Calculated properties

compound, case, functional, remark, Ce–Se nearest-neighbour bond length for charge +1 [angstrom], "off-center distance of the Ce dopant, charge state +1 [angstrom]"
orthorhombic GeSe, Ce on Ge's site, HSE06, this charge state isn't settled, 2.94, 0.64